{"compound": "tetragonal MgPb3O4", "space_group": "I4mm", "system": "+1.5% biaxial strain in the (001) plane", "method": "LDA", "remark": "doubtful", "hole conductivity effective mass (directional harmonic mean) [m_0]": 4.882}
{"compound": "monoclinic ZrPtS2Se2", "space_group": "Pm", "method": "r2SCAN+rVV10", "remark": "doubtful", "me* [m_0]": 0.49}
{"compound": "Fe2Co3", "space_group": "I4/mmm", "method": "PBE", "E_form [eV per atom]": 0.03}
{"compound": "monoclinic CoCu", "space_group": "C2/m", "system": "+1.6% uniaxial strain along [100]", "method": "PET-OMat-S (machine-learned potential)", "V/N [Å³ per atom]": 11.4}
{"compound": "ScGaAl2N4", "space_group": "Pm", "system": "+5.4% shear strain between [001] and [010]", "method": "PBE", "strain energy per atom [meV/atom]": 7.873, "shear stress τ [GPa]": 3.929}
{"compound": "hexagonal SbTaS2Se2", "space_group": "P-6m2", "system": "-0.5% uniaxial strain along [11-20]", "method": "PBE+D3(BJ)", "calculated band gap [eV]": 0.00}
{"compound": "monoclinic PtAl3", "space_group": "C2/m", "method": "r2SCAN", "electronic DOS in a window of about ±0.2 eV centered on the Fermi energy [states/eV per atom]": 0.307}
{"compound": "rhombohedral strontium tin oxide", "space_group": "R-3", "method": "MS2", "me* [m_0]": 0.36}
{"compound": "NiAgCu2", "space_group": "R3m", "system": "-2% uniaxial strain along [0001]", "method": "MACE-MPA-0 (machine-learned potential)", "strain energy per atom [meV/atom]": 2.906, "uniaxial normal stress (compression negative) [GPa]": -3.496}
{"compound": "MoNi2Cu", "space_group": "P-6m2", "method": "PBE", "(ρλ)_ab [10⁻¹⁶ Ω m²]": 6.878, "c-axis resistivity–mean free path product [10⁻¹⁶ Ω m²]": 13.32}
{"compound": "HfZrPdPtSi2", "space_group": "Pmc21", "system": "+0.8% biaxial strain in the (010) plane", "method": "CHGNet 0.3.0 (machine-learned potential)", "strain energy per atom [meV/atom]": 0.526, "mean in-plane stress (negative in compression) [GPa]": 0.655}
{"compound": "trigonal Ge2SbInTe5", "space_group": "P3m1", "system": "P3m1 order with 10% unlike pairs", "method": "PET-OMat-S (machine-learned potential)", "remark": "doubtful: it includes the strain energy of another functional's geometry", "relative energy taking the P3m1 atomic ordering with 20% unlike-species pairs as zero [meV/atom]": 1.402}
{"compound": "HfSi3O8", "space_group": "C2/m", "system": "on the lattice of GeSi3O8", "method": "HSE06@PBE", "calculated band gap [eV]": 5.73}
{"compound": "tetragonal Ca2PbSnO6", "space_group": "I4/m", "system": "at 6 GPa", "method": "AM05", "remark": "doubtful", "hole conductivity effective mass (directional harmonic mean) [m_0]": 1.515}
{"compound": "MnGaAlS4", "system": "sheet, +4.5% uniaxial strain in its plane, at right angles to a shortest lattice vector, other dimensions held", "method": "PBEsol", "remark": "doubtful", "work function Φ [eV]": 3.85}
{"compound": "trigonal ordered Sn0.2Si0.8C", "space_group": "P3m1", "system": "+1.5% uniaxial strain along [11-20]", "method": "PBEsol", "V/N [Å³ per atom]": 11.5}